DFT results

## CaGa2As2 (space group P2/m)
r2SCAN meta-GGA results
distance to the next valence band: 0.27 eV

## K3TaO4 (space group Fmm2)
r2SCAN meta-GGA results
distance to the next valence band: 0.02 eV

## CdBeSe2 (space group Pna21)
r2SCAN meta-GGA results
distance to the next valence band: 0.00 eV

## Sc2O2Se (space group Fddd)
r2SCAN meta-GGA results
distance to the next valence band: 0.21 eV